Computed values

Formula, Space group, System, Theory, Remark, Principal component of A(¹⁴N) with the smallest absolute value [MHz], ¹⁴N principal hyperfine coupling constant (middle by magnitude) [MHz], Largest-magnitude principal value of the ¹⁴N hyperfine tensor [MHz], Core-polarization contribution to the ¹⁴N isotropic hyperfine coupling constant [MHz]
MgO, Fm-3m, "N on O's site next to a vacancy of Mg, charge 0, spin 1/2, about Cs symmetry, nucleus: N with 1 O at 1.42 Å and 3 Mg at 2.10 to 2.21 Å, part of the defect and with the most spin", HSE06, this charge is never the stable one, -2.20, -3.69, 103, -34.5
wurtzite GaN, P63mc, "In on Ga's site next to Li on Ga's site, charge -1, spin 1/2, about Cs symmetry, nucleus: N with 3 Ga at 1.94 Å and 1 Li at 2.36 Å, with the most spin", HSE06, -, -6.38, -6.38, 102, -36.6
zinc-blende BN, -, "silicon–hydrogen complex (Si_B–H_i), charge +1, spin 1/2, about C3v symmetry, nucleus: N with 3 B at 1.56 to 1.59 Å and 1 Si at 1.70 Å, 1.97 Å from the atom with the most spin, mean of 3 alike", HSE06, this charge is never the stable one, 11.2, 11.4, 21.6, -2.83
β-Si3N4, -, "magnesium–silicon complex (MgSi–SiN), charge 0, spin 1/2, on the N site with 3 Si at a mean 1.73 Å, about Cs symmetry, nucleus: N with 3 Si at 1.72 to 1.74 Å, 3.68 Å from the atom with the most spin, mean of 2 alike", HSE06, -, 7.99, 8.17, 11.3, -0.71
sinoite (Si2N2O), -, "nitrogen–oxygen complex (NO–ON), charge -1, spin 1/2, about C1 symmetry, nucleus: N with 3 Si at 1.72 to 1.75 Å, 1.75 Å from the atom with the most spin, the lower in isotropic coupling's size of 2 such", HSE06, this charge is never the stable one, 21.7, 21.8, 30.1, -2.20
ordered Hf0.5Zr0.5O2, #7, "carbon–nitrogen complex (CO–NO), polar orthorhombic phase, Hf and Zr in alternate (001) planes, charge 0, spin 1/2, on the O site with 2 Hf and 2 Zr at a mean 2.19 Å and the O site with 2 Hf and 2 Zr at a mean 2.19 Å, about C1 symmetry, nucleus: N with 1 C at 1.43 Å, 2 Zr at 2.15 to 2.17 Å and 2 Hf at 2.41 to 2.56 Å, part of the defect, 1.43 Å from the atom with the most spin", HSE06, -, -4.78, -4.92, 19.1, -7.48
AlN, -, "zinc–vacancy complex (ZnAl–VN), charge +1, spin 1/2, about Cs symmetry, nucleus: N with 4 Al at 1.84 to 1.92 Å, 1.84 Å from the atom with the most spin, mean of 2 alike", HSE06, -, 3.80, 3.83, 7.63, -1.08